cubic Al1 As4 In3 in P-43m, No. 215, Pb_Al center, atomically ordered alloy; DD-RSH-CAM (remark: a further charge may be stable; this method missed its lab check); highest stable charge: 1 e; lowest stable charge: 0.00 e
reconstructed α-cristobalite SiO2(101) bearing NH2, after adsorption of 4.9 HCl/nm², removal of one surface atom as H2O(g), in-plane supercell area: 1.63 nm2; r2SCAN+rVV10 (remark: not checked against measurements; an upper bound; the surface is metastable, as it has a lower form); removal energy (at the easiest site found, with any ligands taken from the surface): 6.11 eV
aqueous oxidation of the Ge-H bond of GeH2(SiH3)-H (a SiGe cluster model) by H2O2 with F⁻, one-step oxidation by 1 molar preassociated etchant with 3 added explicit waters; ωB97M-V/SMD//B3LYP-D4 (remark: this method missed its lab check; B3LYP-D4 and ωB97M-V disagree, so the saddle may be misplaced; probably too high, as this functional overestimates saddles with a long O-O bond; ωB97M-V's barriers for Ge and SiGe are far above those from measured etch rates); Gibbs energy barrier at 25 °C (largest rise from the reactants or any minimum reached first): 164.9 kJ/mol; log10 of the Eyring rate per bond in s⁻¹ (25 °C, 1 mol/L of preassociated etchant): -16.1
amorphous In-Ga-Zn-O (In:Ga:Zn = 1:3:6), O atom (bonded to 1 In, 1 Ga and 1 Zn; 3.35 Å from the defect) at an O vacancy holding two H (charge +2; as one H on metal and a hydroxyl; the missing O was bonded to 3 In and 1 Zn; nearest metals In at 2.2 Å, In at 2.4 Å, Zn at 2.5 Å, In at 3.1 Å and In at 3.2 Å); DFT (r2SCAN) (remark: not checked against measurements; a learned potential made the glass; without the cell's charged background, about 0.2 eV higher per unit of positive charge; with the core hole its sign may differ); initial-state O 1s binding-energy shift (relative to its element's mean in the defect-free film): 0.18 eV; initial-state O 1s binding-energy shift (relative to the same atom without the defect): -0.06 eV
orthorhombic Hf0.5Zr0.5O2 between TiN(111) electrodes, Ti atom (bonded to 3 N at 2.07 to 2.11 Å and 1 O at 2.15 Å; 4.1 Å from the defect's centre; in the electrode's outer plane that the polarization points away from) at F on O's site (1.4 Å outside the electrode's outer plane that the polarization points away from) in a stack; r2SCAN ΔSCF (remark: atoms' shifts narrowly missed their lab check; one small model of the interface; atoms move off their sites; the stack's own moments are left out); core-level Ti 2p3/2 binding energy (from the Fermi level, calibrated to one measured line): 454.82 eV; core-level Ti 2p binding-energy shift (relative to the mean line inside the electrode without the defect): -0.29 eV
InGaZnO4 in the R3m structure with 11.1% As occupancy of the Zn positions (dopant density 1.4×10²¹ cm⁻³), crystal with separate Ga and Zn layers, periodic neutral impurities, cell held at the host r2SCAN lattice, point group 1 at the dopant, SOC neglected; TASK on r2SCAN geometries (remark: not checked against measurements; another form is close in energy, and other methods may prefer it); shift on doping of the lowest level into which the valence band edge splits: -0.302 eV; spectral weight of the lowest level into which the valence band edge splits: 13 %; shift on doping of the second-lowest level into which the valence band edge splits: -0.045 eV; spectral weight of the second-lowest level into which the valence band edge splits: 32 %; shift on doping of the third-lowest level into which the valence band edge splits: 0.109 eV; spectral weight of the third-lowest level into which the valence band edge splits: 21 %
hexagonal aluminium nitride in P63mc, No. 186, (10-10) cleavage through a layer of substitutional Bi on N sites, wurtzite, 1.62 Bi atoms/nm² (1 per 4 primitive surface cells), charge-neutral supercell, cleavage across an interlayer spacing of 1.79 Å, both faces terminated by Al and N, Bi in the bulk before cleavage; DFT (r2SCAN); Bader charge of Bi: -2.05 e; shortest Bi-Al distance: 2.401 Å; expansion normal to the sheet: 0.23 Å
cubic BAs in F-43m, C on As's site, charge -1, Td symmetry, local vibrational mode: the highest of 4, 3-fold degenerate; DFT (r2SCAN) (remark: may lie within the host's longitudinal optical band); share of the mode's kinetic energy (on the defect's C): 0.56; share of the mode's kinetic energy (on a B 1.73 Å from the defect's C, the highest in share of 4 such): 0.09; share of the mode's kinetic energy (on a B 1.73 Å from the defect's C, the 2nd highest in share of 4 such): 0.09; share of the mode's kinetic energy (on a B 1.73 Å from the defect's C, the 3rd highest in share of 4 such): 0.09; share of the mode's kinetic energy (on a B 1.73 Å from the defect's C, the 4th highest in share of 4 such): 0.08
first intermediate in the aqueous cleavage of the Si-O bond of Si(OH)3-OSi(CH3)3 (a cluster model of a silylated oxide or low-k film) by water, 3 further explicit waters, in pure water, associative path; at this point: adduct; B3LYP-D4/C-PCM; Si-O distance (bond to the leaving group): 1.730 Å
TS1 (Al(OH)2(H2O)-OAl(OH)2(H2O) + H3PO4, Al–O cleavage, Al2O3 cluster model, aq.), 3 further explicit waters, etchant at 1 mol/L, a path on which the metal first binds the new group; at this point: Al-O forms; B3LYP-D4/C-PCM; magnitude of the imaginary frequency: 118 cm-1; Al-O distance (forming bond): 2.492 Å
m-zirconium oxide, Mo_Zr center, charge-state-specific ground-state geometry; hybrid DFT (HSE06) (remark: not checked against measurements); relaxation volume (charge +2, Fermi level at the valence band top): -4.1 Å³; relaxation volume (charge +2, Fermi level at the conduction band bottom): -5.3 Å³; slope of the formation energy with tensile biaxial strain in the (001) plane (charge +2, Fermi level at the valence band top): 180 meV/%; slope of the formation energy with tensile strain under uniaxial stress along [100] (charge +2, Fermi level at the valence band top): 102 meV/%
RhCp(CO)2 adsorbed on Rh(100); RPBE//rev-vdW-DF2 (remark: the same calculation in rev-vdW-DF2 missed its lab check on binding energies; an adsorbate's ring lies on the surface, and has nearly left its metal); harmonic free energy of adsorption at 10 Pa (200 °C): -0.29 eV; harmonic free energy of adsorption at 10 Pa (300 °C): 0.01 eV; harmonic free energy of adsorption at 10 Pa (400 °C): 0.31 eV
the gas-phase ion-pair formation e⁻ + CoCp(PMe3) → Co(PMe3)⁺ + Cp⁻ + e⁻; r2SCAN-D4//ωB97X-D3(BJ) (remark: not checked against measurements); thermochemical threshold energy at 0 K: 7.72 eV
tetragonal titanium trialuminide in I4/mmm, No. 139, suspended 1.58 nm diameter [100]-oriented nanowire, D0₂₂ structure, 48 atoms per repeat, Al36Ti12; RPBE on rescaled r2SCAN geometries (remark: this method missed its lab check on elements' work functions); work function: 3.95 eV
theta-aluminium oxide in C2/m, No. 12, (N_O + F_O) complex, charge -1, spin 1/2, on the O site with 3 Al at a mean 1.83 Å and the O site with 4 Al at a mean 1.93 Å, about C1 symmetry, nucleus: F with 2 Al at 1.82 to 1.89 Å, part of the defect, 1.82 Å from the atom with the most spin; hybrid DFT (HSE06) (remark: this charge is never the stable one); net spin on the atom (in its Voronoi cell): 0.080 electrons; net s spin on the atom (in its PAW sphere): 0.010 electrons; net p spin on the atom (in its PAW sphere): 0.018 electrons
tetragonal iridium(IV) oxide in P42/mnm, No. 136, vacancy-mediated scandium diffusion, occupying the Ir lattice site, associated with a missing Ir atom; RPBE on r2SCAN geometries (remark: not checked against measurements); solute-vacancy binding energy (positive if they attract): 0.02 eV
C substituting for Ga near the Si3N4/GaN interfaces on both polar faces, 5.7 Å from the Si3N4/Ga-face GaN(0001) interface (interface 1), on the GaN side; TASK (remark: one site in one model; the same calculation in HSE06 missed its lab check); transition level above valence band of GaN (+1/0): 2.71 eV
germanium-I, Co_Ge center, at the measured lattice, charge 0, spin 1/2, about C3v symmetry, nucleus: Ge with 4 Ge at 2.45 to 2.47 Å, 3.97 Å from the atom with the most spin, mean of 6 alike; r2SCAN on HSE06 geometries (remark: may be spin-contaminated; the isotropic part lacks core polarization); isotropic ⁷³Ge hyperfine coupling a: -1.72 MHz; axial ⁷³Ge hyperfine coupling b (A∥ = a + 2b): 0.92 MHz
2H-WS2:Se (P63/mmc, [Se] = 7.7×10²⁰ cm⁻³, 2.08% of S sites), bulk layered, periodic doping with neutral dopants, undoped r2SCAN+rVV10 lattice constants kept, 3m site; r2SCAN+rVV10 (remark: not checked against measurements); mean nearest-neighbor distance of Se: 2.527 Å; displacement of Se from the lattice site: 0.16 Å; mean nearest-neighbor distance of the replaced atom in the undoped host: 2.409 Å
solid Er(C14H26NO2)3 (C14H26NO2 has SMILES COCCN=C(C=C([O-])C(C)(C)C)C(C)(C)C), 4 formula units per primitive cell of the P21/c molecular crystal; PBE0-D4//rev-vdW-DF2 (remark: the same calculation in rev-vdW-DF2 missed its lab check on differences between like compounds); static sublimation energy (no vibrations): 151.0 kJ/mol; sublimation enthalpy at 298 K (estimated as the static energy minus 2RT): 146.0 kJ/mol; D4 dispersion part of the static sublimation energy: 186.6 kJ/mol
cubic Mg1 Se4 Zn3 in P-43m, No. 215, Sb_Se center, ordered alloy, under the most favorable growth conditions for the defect, Δμ_Sb = -0.15 eV and Δμ_Se = -1.7 eV relative to the elemental phases; r2SCAN with HSE06 band edges (remark: an unsure finite-size correction; not checked against measurements); formation energy with Fermi level at valence band top (charge +4): 0.27 eV
amorphous In-Ga-Zn-O (In:Ga:Zn = 1:1:2), O atom (of a hydroxyl; neighbours Zn at 1.90 Å (which has 4 O), Zn at 2.03 Å (4 O), Zn at 2.19 Å (4 O); H at 1.001 Å; 1.0 Å from the defect) at interstitial H (charge -1; as a hydroxyl; nearest metals Zn at 2.4 Å, Zn at 2.5 Å, Zn at 2.6 Å, Zn at 2.7 Å and In at 2.8 Å); LAK on r2SCAN geometries (remark: such values missed their lab check; a learned potential made the glass; it may ionize in a larger cell; metals trap two of the electrons, and in HSE06 such forms are almost never as stable as charge +1; the sign means little, as η is near 1); quadrupole coupling C_Q of ¹⁷O: -4.54 MHz; field-gradient asymmetry η: 0.92
single O atom inserted into amorphous Ni50Ta50, in one cell, at the highest saddle of the easiest endless path, with nearby atoms Ni 1.88, Ta 2.05, Ta 2.07, Ta 2.15, Ta 2.59 Å away; DFT (r2SCAN) (remark: a learned potential made the glass; no mode is imaginary here, as the unstable one also moves the host); vibrational frequency of O in the fixed host (lowest of three modes): 208 cm⁻¹; vibrational frequency of O in the fixed host (middle of three modes): 447 cm⁻¹; vibrational frequency of O in the fixed host (highest of three modes): 545 cm⁻¹
unmodified ZrN (100) surface, ordered monolayer of the thiol C8H18S (R-SH → RS* + ½ H2, R = octyl); optB88-vdW on rev-vdW-DF2 geometries (remark: this kind of calculation missed its lab check); packing density with the lowest energy per molecule (out of 3.18, 3.82 and 4.77): 3.82 molecules/nm²